Calculated properties

We ran r2SCAN meta-GGA on LaSbSiO₆ (space group P2₁/c, No. 14) and found that its lattice thermal conductivity in its best direction at 300 K by the Boltzmann equation in r2SCAN is 5.06 W/(m K).
When HgCd2ZnSe4 (space group P-42m) (temperature: 300) is calculated with r2SCAN+rVV10, the lattice thermal conductivity in its best direction at 300 K by the Boltzmann equation in r2SCAN is 1.39 W/(m K), the mean lattice thermal conductivity with one isotope of each element at 300 K by the Boltzmann equation in r2SCAN is 1.31 W/(m K), the share of the heat-carrying phonons' scattering that is by four-phonon collisions in r2SCAN with dispersion forces at 300 K is 35 %, the free path beyond which half of the heat is carried at 300 K by the Boltzmann equation in r2SCAN is 9.7 nm, the lattice thermal conductivity along a at 300 K by the Boltzmann equation in r2SCAN is 1.25 W/(m K) and the lattice thermal conductivity along b at 300 K by the Boltzmann equation in r2SCAN is 1.25 W/(m K).
We ran r2SCAN meta-GGA on ZnGaGeN3 (space group P21) and found that its lattice thermal conductivity in its best direction at 300 K by the Boltzmann equation in r2SCAN is 79.14 W/(m K).
When In₂AsP (space group I-42d, No. 122) (temperature: 300) is calculated with r2SCAN meta-GGA, the lattice thermal conductivity in its best direction at 300 K by the Boltzmann equation in r2SCAN is 39.38 W/(m K), the mean lattice thermal conductivity with one isotope of each element at 300 K by the Boltzmann equation in r2SCAN is 39.16 W/(m K), the share of the heat-carrying phonons' scattering that is by four-phonon collisions in r2SCAN at 300 K is 31 %, the free path beyond which half of the heat is carried at 300 K by the Boltzmann equation in r2SCAN is 1058.6 nm, the lattice thermal conductivity along a at 300 K by the Boltzmann equation in r2SCAN is 39.38 W/(m K) and the lattice thermal conductivity along b at 300 K by the Boltzmann equation in r2SCAN is 39.38 W/(m K).
When PbSn₂GeTe₄ (space group Cm, No. 8) (temperature: 300) is calculated with r2SCAN+rVV10, the lattice thermal conductivity in its best direction at 300 K by the Boltzmann equation in r2SCAN is 1.19 W/(m K), the mean lattice thermal conductivity with one isotope of each element at 300 K by the Boltzmann equation in r2SCAN is 1.00 W/(m K), the share of the heat-carrying phonons' scattering that is by four-phonon collisions at 300 K by the Boltzmann equation in r2SCAN is 13.4 %, the free path beyond which half of the heat is carried at 300 K by the Boltzmann equation in r2SCAN is 8.2 nm, the lattice thermal conductivity along a at 300 K by the Boltzmann equation in r2SCAN is 0.79 W/(m K) and the lattice thermal conductivity along b at 300 K by the Boltzmann equation in r2SCAN is 1.19 W/(m K).
We ran r2SCAN+rVV10 on 2H-MoS₂ (space group P6₃/mmc, No. 194) and found that its lattice thermal conductivity in its best direction at 300 K by the Boltzmann equation in r2SCAN is 100.12 W/(m K).
When NbS₃-I is calculated with r2SCAN+rVV10, the lattice thermal conductivity in its best direction at 300 K by the Boltzmann equation in r2SCAN is 21.20 W/(m K).
We ran r2SCAN meta-GGA on CdZnBr₄ (space group I4₁cd, No. 110) (temperature: 300) and found that its lattice thermal conductivity in its best direction at 300 K by the Boltzmann equation in r2SCAN is 0.26 W/(m K), its mean lattice thermal conductivity with one isotope of each element at 300 K by the Boltzmann equation in r2SCAN is 0.21 W/(m K), its share of the heat-carrying phonons' scattering that is by four-phonon collisions at 300 K by the Boltzmann equation in r2SCAN is 20.3 %, its free path beyond which half of the heat is carried at 300 K by the Boltzmann equation in r2SCAN is 10.4 nm, its lattice thermal conductivity along a at 300 K by the Boltzmann equation in r2SCAN is 0.19 W/(m K) and its lattice thermal conductivity along b at 300 K by the Boltzmann equation in r2SCAN is 0.19 W/(m K).
When Li₂WSiN₄ (space group I-4, No. 82) (temperature: 300) is calculated with r2SCAN meta-GGA, the lattice thermal conductivity in its best direction at 300 K by the Boltzmann equation in r2SCAN is 19.73 W/(m K), the mean lattice thermal conductivity with one isotope of each element at 300 K by the Boltzmann equation in r2SCAN is 15.57 W/(m K), the share of the heat-carrying phonons' scattering that is by four-phonon collisions at 300 K by the Boltzmann equation in r2SCAN is 3.1 %, the free path beyond which half of the heat is carried at 300 K by the Boltzmann equation in r2SCAN is 67.2 nm, the lattice thermal conductivity along a at 300 K by the Boltzmann equation in r2SCAN is 13.00 W/(m K) and the lattice thermal conductivity along b at 300 K by the Boltzmann equation in r2SCAN is 13.00 W/(m K).
We ran r2SCAN meta-GGA on rhombohedral LaAlO₃ (space group R-3c, No. 167) (temperature: 300) and found that its lattice thermal conductivity in its best direction at 300 K by the Boltzmann equation in r2SCAN is 11.24 W/(m K), its mean lattice thermal conductivity with one isotope of each element at 300 K by the Boltzmann equation in r2SCAN is 10.03 W/(m K), its share of the heat-carrying phonons' scattering that is by four-phonon collisions at 300 K by the Boltzmann equation in r2SCAN is 10.1 %, its free path beyond which half of the heat is carried at 300 K by the Boltzmann equation in r2SCAN is 4.2 nm, its lattice thermal conductivity along a at 300 K by the Boltzmann equation in r2SCAN is 9.41 W/(m K) and its lattice thermal conductivity along b at 300 K by the Boltzmann equation in r2SCAN is 9.41 W/(m K). As measured, it has a thermal conductivity of 32 W/(m K) (single crystal, substrate at superconducting YBCO bolometer operating temperature).
When CuFeSe₂ (space group P-4m2, No. 115) (temperature: 300) is calculated with r2SCAN meta-GGA (remark: without scattering by spins), the lattice thermal conductivity in its best direction at 300 K by the Boltzmann equation in r2SCAN is 8.72 W/(m K), the mean lattice thermal conductivity with one isotope of each element at 300 K by the Boltzmann equation in r2SCAN is 8.43 W/(m K), the lattice thermal conductivity along a at 300 K by the Boltzmann equation in r2SCAN is 8.72 W/(m K), the lattice thermal conductivity along b at 300 K by the Boltzmann equation in r2SCAN is 8.72 W/(m K) and the lattice thermal conductivity along c at 300 K by the Boltzmann equation in r2SCAN is 7.59 W/(m K).
We ran r2SCAN+D4 on GeSiAs2 (space group P3m1) (temperature: 300) and found that its lattice thermal conductivity in its best direction at 300 K by the Boltzmann equation in r2SCAN is 58.70 W/(m K), its mean lattice thermal conductivity with one isotope of each element at 300 K by the Boltzmann equation in r2SCAN is 41.77 W/(m K), its share of the heat-carrying phonons' scattering that is by four-phonon collisions at 300 K by the Boltzmann equation in r2SCAN is 7.8 %, its free path beyond which half of the heat is carried at 300 K by the Boltzmann equation in r2SCAN is 193.8 nm, its lattice thermal conductivity along a at 300 K by the Boltzmann equation in r2SCAN is 58.70 W/(m K) and its lattice thermal conductivity along b at 300 K by the Boltzmann equation in r2SCAN is 58.70 W/(m K).